CuGe2P3 in Imm2, orthorhombic | PET-OMAD-S (machine-learned potential) | energy of formation -0.11 eV per atom
NiIrBa2O6 in Fm-3m, cubic | GGA-PBEsol | density of states within about 0.2 eV of the Fermi level 0.333 states/eV per atom | spin polarisation near the Fermi level 54.45 % | largest spin moment on one atom 1.677 μB
MgO2 in Cmcm | GGA-PBEsol | volume 10.2 Å³ per atom
W3Ti2 in R-3m, rhombohedral, under biaxial strain of +1% in the (0001) plane | HSE06 | lowest optical phonon at the zone centre (negative if imaginary) 149.8 cm⁻¹